First-principles data

When a nearest-neighbor Al_Si–Ga_Si pair in elemental silicon-I (charge -1, spin 1/2, about C3v symmetry, nucleus: Si with 3 Si at 2.34 to 2.35 Å and 1 Al at 2.41 Å, 4.04 Å from the atom with the most spin, mean of 3 alike) is calculated with DFT-HSE06 (remark: the isotropic part lacks core polarization), the ²⁹Si principal hyperfine coupling constant (smallest in magnitude) is -6.65 MHz, the intermediate-magnitude principal value of the ²⁹Si hyperfine tensor is -7.29 MHz and the ²⁹Si HF tensor principal value Aii (largest in magnitude) is -15.1 MHz.